{"compound": "Ga4Zn2InMgBa2", "space_group": "C222, no. 21", "system": "-0.5% biaxial strain in the (001) plane", "method": "CHGNet 0.3.0 (machine-learned potential)", "energy difference ΔE with respect to the unstrained lattice [meV per atom]": 0.125, "average in-plane normal stress (+ tensile, − compressive) [GPa]": -0.137}
{"compound": "ordered Hg0.25Cd0.75O", "space_group": "Pmmm, no. 47", "system": "+3% uniaxial strain along [010]", "method": "optB88-vdW", "energy difference ΔE with respect to the unstrained lattice [meV per atom]": 3.348, "uniaxial tensile stress (negative in compression) [GPa]": 2.696}